Calculated properties

harmonic transition-state theory on RPBE//rev-vdW-DF2 run on reaction Mo((CH3)3CN)2(N(CH3)2)2* → Mo((CH3)3CN)(N(CH3)2)2* + (CH3)3CN* on Mo(321) precovered with 1.8 (CH3)3CN per nm², 1.67 nm² surface supercell (remark: may be too fast, as any rise to the separated fragments isn't counted) finished: log10 γ (reaction probability per gas-phase collision with the surface, no blocking by the layer, 300 °C) = -28.0
harmonic transition-state theory on optB88-vdW//rev-vdW-DF2 run on reaction Ni(EtCp)2* → Ni(cyclo[C(CHCH3)CHCHCHCH])(EtCp)* + H* on Ni/Si-terminated NiSi(111) precovered with 1.3 (EtCp) per nm², 1.54 nm² surface supercell (remark: the same calculation in rev-vdW-DF2 missed its lab check on clean surfaces' barriers; any barrier to entering the layer is left out) finished: log10 γ (reaction probability per gas-phase collision with the surface, no blocking by the layer, 300 °C) = 0.0
harmonic transition-state theory on r2SCAN+rVV10//rev-vdW-DF2 run on reaction Ru(cymene)(tmm)* → Ru(CH2C(CH)CH2)(cymene)* + H* on Ru(0001) precovered with 1.9 tmm per nm², 1.59 nm² cell, cymene: p-cymene, tmm: trimethylenemethane (remark: the same calculation in rev-vdW-DF2 missed its lab check on clean surfaces' barriers; the barrier may be too low, as DFT didn't follow the whole path; any barrier to entering the layer is left out; may be too fast, as any rise to the separated fragments isn't counted) finished: log10 γ (reaction probability per gas-phase collision with the surface, no blocking by the layer, 300 °C) = 0.0
harmonic transition-state theory on rev-vdW-DF2 run on elementary step RuF5* → RuF4* + F* on RuSi(110) (CsCl structure, Ru/Si termination) precovered with 10.3 F nm⁻², 0.97 nm² surface supercell (remark: this method missed its lab check on clean surfaces' barriers; the layer has a lower arrangement that the search missed; the surface itself rearranges; counts from the reactant's rearranged layer; the top may be too high, as its layer is in a higher form than the reactant's; the search may have missed a lower arrangement of the layer; may include a further rebuilding of the surface; the layer is metastable; any barrier to entering the layer is left out; no saddle was found on the path; may be too fast, as any rise to the separated fragments isn't counted) finished: log10 γ (reaction probability per gas-phase collision with the surface, no blocking by the layer, 300 °C) = 0.0
harmonic transition-state theory on r2SCAN+rVV10//rev-vdW-DF2 run on the reaction Ir(EtCp)(cod)* → Ir(cod)* + (EtCp)* on Ir(211) precovered with 7.7 NH per nm², 1.82 nm² cell, cod: 1,5-cyclooctadiene (remark: the same calculation in rev-vdW-DF2 missed its lab check on clean surfaces' barriers; the saddle has no imaginary mode on a rigid slab; any barrier to entering the layer is left out; DFT didn't follow the whole path; may be too fast, as any rise to the separated fragments isn't counted) finished: log10 γ (reaction probability per gas-phase collision with the surface, no blocking by the layer, 300 °C) = -3.7
harmonic transition-state theory on optB88-vdW//rev-vdW-DF2 run on reaction Al(CH3CH(CH2)CH3)3* → Al(CH3CH(CH2)CH3)2* + CH3CH(CH2)CH3* on Al-terminated θ-CuAl2(001) precovered with 1.6 dmap per nm², 1.83 nm² cell, dmap: 1-dimethylamino-2-propoxide (remark: the same calculation in rev-vdW-DF2 missed its lab check on clean surfaces' barriers; the surface itself rearranges; the layer rearranges into a higher form than its reference, and a lower one may exist; may be too fast, as any rise to the separated fragments isn't counted) finished: log10 γ (reaction probability per gas-phase collision with the surface, no blocking by the layer, 300 °C) = -0.1
harmonic transition-state theory on RPBE//rev-vdW-DF2 run on AlCl3(ads) → AlCl2(ads) + Cl(ads) on Al-terminated Al3Ti(110), CH3-precovered at 8.6 nm⁻², 1.4 nm² surface supercell (remark: the layer has a lower arrangement that the search missed; the barrier may be far too high, as the path may not begin at the reactant's lowest pose; the surface itself rearranges; counts from the reactant's rearranged layer; the top may be too high, as its layer is in a higher form than the reactant's; the layer is metastable; only an estimate, as no saddle converged; may be too fast, as any rise to the separated fragments isn't counted) finished: log10 γ (reaction probability per gas-phase collision with the surface, no blocking by the layer, 300 °C) = -36.1
harmonic transition-state theory on r2SCAN+rVV10//rev-vdW-DF2 run on WOCl4* → WOCl3* + Cl* on the Si-terminated tetragonal WSi2(112) surface with 3.2 N(CH3)2/nm² preadsorbed, 1.24 nm² surface supercell (remark: the same calculation in rev-vdW-DF2 missed its lab check on clean surfaces' barriers; the layer rearranges into a higher form than its reference, and a lower one may exist; any barrier to entering the layer is left out; may be too fast, as any rise to the separated fragments isn't counted) finished: log10 γ (reaction probability per gas-phase collision with the surface, no blocking by the layer, 300 °C) = 0.0
harmonic transition-state theory on RPBE//rev-vdW-DF2 run on SiH3CH3* → CH3* + SiH3* step on Si-terminated NiSi2(111) already holding 1.7 PF3* per nm², 1.15 nm² surface supercell finished: log10 γ (reaction probability per gas-phase collision with the surface, no blocking by the layer, 300 °C) = -21.2
harmonic transition-state theory on rev-vdW-DF2 run on H2* → 2 H* on Co/Si-terminated CoSi(100) with 8.5 Cl atoms per nm² preadsorbed, 1.17 nm² surface supercell (remark: this method missed its lab check on clean surfaces' barriers; the surface itself rearranges; any barrier to entering the layer is left out) finished: log10 γ (reaction probability per gas-phase collision with the surface, no blocking by the layer, 300 °C) = -3.2
harmonic transition-state theory on RPBE//rev-vdW-DF2 run on the reaction Mo(N(CH3)2)4* → Mo(CH3NCH2)(N(CH3)2)3* + H* on Si-terminated tetragonal MoSi2(112) precovered with 4.8 H per nm², 1.65 nm² cell (remark: the surface itself rearranges; any barrier to entering the layer is left out; may be too fast, as any rise to the separated fragments isn't counted) finished: log10 γ (reaction probability per gas-phase collision with the surface, no blocking by the layer, 300 °C) = -19.1
harmonic transition-state theory on rev-vdW-DF2 run on reaction Rh(CH2CHCHCH2)(Cp)* → Rh(cyclo[CCHCHCHCH])(CH2CHCHCH2)* + H* on Rh(111) precovered with 10.2 O per nm², 1.57 nm² surface supercell (remark: this method missed its lab check on clean surfaces' barriers; only an estimate, as no saddle converged; may be too fast, as any rise to the separated fragments isn't counted) finished: log10 γ (reaction probability per gas-phase collision with the surface, no blocking by the layer, 300 °C) = 0.0
harmonic transition-state theory on optB88-vdW//rev-vdW-DF2 run on dissociation of adsorbed CH3CHCH2 into CH2CHCH2* and H* on Ni-terminated δ-Ni2Si(100) (lattice parameters b < a < c) bearing 13.4 Si atoms per nm², 1.05 nm² surface supercell (remark: the same calculation in rev-vdW-DF2 missed its lab check on clean surfaces' barriers; the barrier may be too high, as the path starts above the reactants' lowest state; the surface itself rearranges) finished: log10 γ at 300 °C, γ = reaction probability per gas-surface collision = -1.4
harmonic transition-state theory on optB88-vdW//rev-vdW-DF2 run on Al(CH3)2Cl* dissociation to Al(CH3)2* and Cl* on the Al/Ni-terminated NiAl(110) surface at a preadsorbed CH3 coverage of 7.5 nm⁻², 0.94 nm² surface supercell (remark: the same calculation in rev-vdW-DF2 missed its lab check on clean surfaces' barriers; the layer has a lower arrangement that the search missed; the barrier may be far too high, as the path may not begin at the reactant's lowest pose; the layer rearranges into a higher form than its reference, and a lower one may exist; any barrier to entering the layer is left out) finished: log10 γ (reaction probability per gas-phase collision with the surface, no blocking by the layer, 300 °C) = -9.0
harmonic transition-state theory on optB88-vdW//rev-vdW-DF2 run on TaF5* → TaF4* + F* on H-precovered, Al-terminated Al3Ta(110) (17.2 H/nm²), 1.4 nm² surface supercell (remark: the same calculation in rev-vdW-DF2 missed its lab check on clean surfaces' barriers; the surface itself rearranges; the search may have missed a lower arrangement of the layer; may include a further rebuilding of the surface; any barrier to entering the layer is left out; may be too fast, as any rise to the separated fragments isn't counted) finished: log10 γ (reaction probability per gas-phase collision with the surface, no blocking by the layer, 300 °C) = 0.0
harmonic transition-state theory on r2SCAN+rVV10//rev-vdW-DF2 run on the reaction AlCl3* → AlCl2* + Cl* on Al/Rh-terminated RhAl(110) precovered with 11.9 F per nm², 1.01 nm² cell (remark: the same calculation in rev-vdW-DF2 missed its lab check on clean surfaces' barriers; the surface itself rearranges; counts from the reactant's rearranged layer; may include a further rebuilding of the surface; any barrier to entering the layer is left out; may be too fast, as any rise to the separated fragments isn't counted) finished: log10 γ (reaction probability per gas-phase collision with the surface, no blocking by the layer, 300 °C) = 0.0